Calculated properties

TiNbCo6 in P4/mmm, -1% uniaxial strain along [001]; DFT-PBEsol; volume 11.2 Å^3/atom
PtCoSe2 in R-3m; PET-OMAD-S (machine-learned potential); volume 17.2 Å^3/atom
NaCdHBr2 in No. 47, at a pressure of 5 GPa; DFT-PBE; volume 20.4 Å^3/atom
VNbCB in No. 160, ε_[0001] = +1%, uniaxial; PET-MAD-S 1.6 (machine-learned potential); volume 10.7 Å^3/atom